Within DFT (r2SCAN), Ta$_{2}$GaC MAX phase (P6$_{3}$/mmc, no. 194) ((0001) biaxial strain, ε$_{∥}$ = +2%, ε$_{⊥}$ = 0) is found to have a mean distance to the nearest neighbour of 2.360 Å, a shortest distance from C to its first shell of neighbours of 2.199 Å and a longest distance from C to its first shell of neighbours of 2.199 Å.
ZrTi2V (P4/mmm) was studied in DFT-PBEsol, where its reflectance at 589 nm equals 52.65 %, its refractive index at 589 nm equals 2.946, its extinction coefficient at 589 nm equals 3.052, its refractive index at 193 nm equals 0.908 and its extinction coefficient at 193 nm equals 2.038.